MnVRh₂ (P4/mmm) (3:3 superlattice) was studied in DFT-PBEsol (remark: not the ground state), where its mass density equals 9.870 g/cm³, its ⟨d_NN⟩ equals 2.606 angstrom, its unit cell dimension a equals 2.722 angstrom, its c-axis lattice parameter equals 21.24 angstrom, its mean nearest-neighbour (NN) distance of vanadium for a coordination number of 12 equals 2.657 angstrom and its mean nearest-neighbour (NN) distance of manganese for a coordination number of 12 equals 2.644 angstrom.
Co₃Ni₃Pt₂ (Pmmm) (1:1 superlattice) was studied in DFT-PBEsol, where its mass density equals 13.20 g/cm³, its ⟨d_NN⟩ equals 2.529 angstrom, its unit cell dimension a equals 3.589 angstrom, its b-axis length equals 3.643 angstrom, its c-axis lattice parameter equals 7.148 angstrom and its mean nearest-neighbour (NN) distance of cobalt for a coordination number of 12 equals 2.545 angstrom.